According to HISS+SOC, MgS [P3m1] has a calculated minimum vertical band gap of 5.068 eV.
At the HSE06 level, Fe3Rh4Si [I4/mmm] shows an E_form of -0.66 eV/atom.
At the GLLB-SC level, BaSiS3 [C2/m] shows a hole conductivity effective mass (directional harmonic mean) of 1.780 m0.
According to PET-OMat-S (machine-learned potential), PbGe3 [I-42d] has a G_VRH of 26.34 GPa, an isotropic Young's modulus in the Voigt–Reuss–Hill (VRH) scheme of 66.50 GPa, a second-order elastic constant C11 of 70.75 GPa, a second-order elastic constant C12 of 34.14 GPa, a second-order elastic constant C13 of 34.99 GPa and a second-order elastic constant C33 of 69.87 GPa.
According to r²SCAN, ScTi5N6 [C2/m] (at 4 GPa) has a longest N bond length in the first coordination shell of 2.168 angstrom and a volume change of -1.389 %.
According to r²SCAN, SnTaO3 [C2] (+1.6% (100) biaxial strain) has a longest Ta bond length in the first coordination shell of 2.026 angstrom and a (100) out-of-plane strain of -1.372 %.
According to r2SCAN+D3(BJ), vanadium(III) bromide (VBr3) [C2/m] (ferromagnetic order) has a length of lattice vector a of 6.371 angstrom, a b of 11.05 angstrom, a c-axis length of 6.492 angstrom, a density ρ of 4.459 g/cm3, an avg. NN distance rNN of 2.535 angstrom and a lattice angle β of the conventional cell of 108.7 deg. As measured, VBr3 (R-3) has a density of 4.2 g/cm³ (293 K, pyknometry).
At the PBEsol level, NaSbSeTe [R3m] shows an E_form of -0.54 eV/atom.